Simulation summary

Crystal & Space group & Theory & Calculated density [g/cm3] & Energy relative to the most stable decomposition products [meV/atom] & Cohesive energy per atom [eV per atom] \\
\hline
CaRu2H6 & Pnma & r²SCAN & 5.64 & 32 & 3.51 \\